First-principles data

Si(100)-2×1 slab with the dangling bond of every dimer atom saturated by one H, reaction Si-H* + Si2H6 → Si-SiH3* + SiH4 (ligand exchange on a hydrogen-ended surface), 1.18 nm² supercell
functional: transition-state theory on HSE06-D3(BJ)//r2SCAN+rVV10
remark: not checked against measurements
log10 of the first-order rate constant in s⁻¹ for barrier crossing from the adsorbed state at 300 °C: -6.7
log10 of the first-order rate constant in s⁻¹ for barrier crossing from the adsorbed state at 400 °C: -3.9